DFT results

formula, case, theory, remark, E(OH beside 2 trapped e⁻) − E(hydride) at charge -1 [eV]
hydrogen interstitial (H_i) in a-In-Ga-Sn-O with In:Ga:Sn = 4:1:1, averaged across sites, DD-PBE0, "a learned potential made the glass; not checked against measurements; some of its traps are shallow in r2SCAN, and may ionise in a larger cell", -0.62